DFT results

With CHGNet 0.3.0 (machine-learned potential), we obtain for the Heusler GeMnRh2 (110) surface (No. 225) (4.3 Å film) a surface energy of 0.83 J/m2.